Calculated properties

Task: estimate the r2SCAN with spin-orbit coupling result for KNaSrHgSbAs in Pmc2<sub>1</sub>, no. 26.
Answer: spin splitting at the bottom of the conduction band with the r2SCAN meta-GGA 16 meV, linear spin-splitting coefficient at the conduction band minimum (r2SCAN) 1.14 eV Å, r2SCAN Rashba fraction of the CBM spin texture 88 %, single-axis share of the spin texture at the conduction band minimum in r²SCAN 82 %, overall uniaxial spin fraction at the conduction band minimum in r²SCAN 82 % and valley splitting at the valence band maximum (r2SCAN) 0.000 meV

Q: What does r2SCAN with spin-orbit coupling give for LaBi<sub>2</sub>Te<sub>4</sub>I in P3m1, no. 156?
A: The spin splitting at the bottom of the conduction band with the r2SCAN meta-GGA is 267 meV, the linear spin-splitting coefficient at the conduction band minimum (r2SCAN) is 3.25 eV Å, the r2SCAN Rashba fraction of the CBM spin texture is 100 %, the single-axis share of the spin texture at the conduction band minimum in r²SCAN is 50 %, the overall uniaxial spin fraction at the conduction band minimum in r²SCAN is 50 % and the valley splitting at the valence band maximum (r2SCAN) is 0.000 meV.